Calculated properties

| formula | space group | case | theory | result |
|---|---|---|---|---|
| orthorhombic La<sub>2</sub>Cu<sub>2</sub>Ti<sub>3</sub>O<sub>10</sub> | Cmce, No. 64 | (010) facet | DFT (r2SCAN) | E<sub>vac</sub> − E<sub>VBM</sub> 5.3 eV |
| tetragonal Sc<sub>2</sub>Mg<sub>2</sub>Ru | I4/mmm, No. 139 | - | r²SCAN+rVV10 | total magnetic moment per atom 0.0 μB per atom |
| tetragonal BaSr<sub>2</sub>BiBr<sub>3</sub> | P4/mmm, No. 123 | (101) facet | DFT (r2SCAN) | surface energy per unit area 0.4 J/m2 |
| hexagonal CaNi<sub>4</sub>Ga<sub>6</sub> | P-6m2, No. 187 | - | DFT (r2SCAN) | total magnetic moment per atom 0.0 μB per atom |
| orthorhombic perovskite YGaO<sub>3</sub> | - | - | DFT (r2SCAN) | calculated E<sub>gap</sub> 4.8 eV |
| AgAl2PSeS | C2 | - | hybrid DFT (HSE06) | calculated E<sub>gap</sub> 2.7 eV |
| double perovskite calcium orthotellurate | - | - | hybrid DFT (HSE06) | calculated min. direct gap 5.74 eV; calculated band gap including spin-orbit coupling 5.46 eV |
| tetragonal BaIr<sub>2</sub>Al<sub>2</sub> | P4/nmm, No. 129 | - | hybrid DFT (HSE06) | calculated E<sub>gap</sub> 0.0 eV |